Simulation summary

We ran RPBE on a (102) slab of RuSbAs (P212121) and found that its adsorption energy of H by RPBE is -0.18 eV. When the (103) surface of HfFe2Si2 (I4/mmm) is calculated with RPBE (remark: relaxed again to a c axis 12% shorter than its try's), the adsorption energy of H by RPBE is -0.29 eV. When a (110) slab of Cr8Se13 (P-1) is calculated with RPBE, the adsorption energy of H by RPBE is -0.04 eV, the adsorption energy of OH by RPBE is 0.53 eV and the adsorption energy of H less that of OH by RPBE is -0.57 eV. When the (100) surface of BaFe4Sb12 (Im-3) is calculated with RPBE, the adsorption energy of H by RPBE is -0.01 eV, the adsorption energy of OH by RPBE is -0.18 eV and the adsorption energy of H less that of OH by RPBE is 0.16 eV. When a (10-1) slab of Mn2Fe6GeAs7 (Pm) is calculated with RPBE, the adsorption energy of H by RPBE is -0.16 eV, the adsorption energy of S by RPBE is -0.96 eV and the adsorption energy of H less that of S by RPBE is 0.80 eV. When a (100) slab of Ni6Ge3Sb (C2) is calculated with RPBE, the adsorption energy of H by RPBE is -0.39 eV, the adsorption energy of S by RPBE is -0.96 eV and the adsorption energy of H less that of S by RPBE is 0.58 eV. When a (010) slab of KBaRh3PtBi4 (P-1) (slab: large) is calculated with RPBE, the adsorption energy of H by RPBE is -0.15 eV, the adsorption energy of S by RPBE is -0.81 eV and the adsorption energy of H less that of S by RPBE is 0.66 eV. When a (013) slab of TaRh2 (Pnma) is calculated with RPBE, the adsorption energy of H by RPBE is -0.59 eV, the adsorption energy of S by RPBE is -2.32 eV and the adsorption energy of H less that of S by RPBE is 1.73 eV.